Simulation summary

| compound | system | functional | remark | isotropic hyperfine coupling constant a_iso for ¹¹⁵In [MHz] | axial component of the ¹¹⁵In hyperfine tensor, (A∥ − a_iso)/2 [MHz] |
|---|---|---|---|---|---|
| bixbyite In₂O₃ | vanadium incorporated on the In sublattice, charge 0, spin 1, on the In site with 6 O at a mean 2.19 Å, about C2 symmetry, nucleus: In with 6 O at 2.18 to 2.22 Å, 3.8 Å from the atom with the most spin, mean of 2 alike | r²SCAN on HSE06 geometries | the isotropic part lacks core polarization | 14.2 | 0.49 |
| InP | In(P), charge 0, spin 1, about C3v symmetry, nucleus: In with 3 P at 2.56 to 2.57 Å and 1 In at 2.65 Å, 2.65 Å from the atom with the most spin | PBEsol on HSE06 geometries | the isotropic part lacks core polarization | -87.7 | -0.57 |